- RhO(EtCp) adsorbed on Rh(111): rev-vdW-DF2 minimum Rh(ads)-Rh(surf) bond distance 2.55 Å, shortest interfacial O–Rh bond, adsorbate O to surface Rh 2.00 Å, longest intra-adsorbate C-C bond length 1.53 Å, longest Rh-C bond length in the adsorbate 2.25 Å, Rh–O bond length in the adsorbate 2.02 Å